Simulation summary

Compound & Symmetry & Functional & Result \\
\hline
CrTeBr & C2/m, No. 12 & r2SCAN+rVV10 & lattice constant a 14.25 Å; lattice constant b 3.777 Å; cell parameter along the c axis 6.702 Å; density 5.375 g/cm^3; average nearest-neighbor distance 2.644 Å; conventional-cell β 117.3 deg \\
WRu4NiAl2 & R-3m & r2SCAN+SOC & computed Eg 0.0 eV \\